Task: estimate the DFT (LDA) result for ZrSiGeO6 (P2) (remark: doubtful: it includes the strain energy of another functional's geometry).
Answer: energy of mixing from ZrSi2O6 and ZrGe2O6 in the C222 structure 3.48 meV/atom

Q: What does SevenNet-l3i5 (machine-learned potential) give for C3Si (No. 160)?
A: The formation energy is 0.50 eV/atom.

Q: What does r²SCAN+D3(BJ) give for a 2D slab of BiSbSTe2 (No. 160) (2-layer) (remark: doubtful)?
A: The electron affinity is 3.90 eV.

Q: What does DFT-PBE give for a thin film exposing the (110) face of NiAl (film thickness ~8 Å)?
A: The density of states within about 0.2 eV of the Fermi level is 0.545 states/eV per atom.